Li₄NpO₅ (space group I4/m) | r²SCAN+U | formation enthalpy -2.6 eV atom⁻¹
HfZrN2 (space group R-3m) | revTPSS | formation enthalpy -1.9 eV atom⁻¹